Calculated properties

Q: What does r2SCAN+rVV10//rev-vdW-DF2 give for Al(CH3)F2 on Rh(211) (remark: the same calculation in rev-vdW-DF2 missed its lab check; some starts fell apart, so it may be short-lived; the slab's lower magnetic state isn't used)?
A: The E_ads (negative if bound) is -2.30 eV and the formation energy w.r.t. Al(s) + CH4(g) + HF(g) + H2(g) is -4.32 eV.